bixbyite yttria, copper-for-yttrium substitution, charge +2, spin 1, on the Y site with 6 O at a mean 2.28 Å, about C1 symmetry, nucleus: Y with 6 O at 2.18 to 2.36 Å, 2.27 Å from the atom with the most spin by DD-PBE0 on HSE06 geometries (remark: hardly checked against measurements for such a metal; a lower, rearranged state exists; the isotropic part lacks core polarization) -> isotropic part of the ⁸⁹Y hyperfine tensor 5.36 MHz, A_dip(⁸⁹Y) (A∥ = A_iso + 2A_dip) -1.09 MHz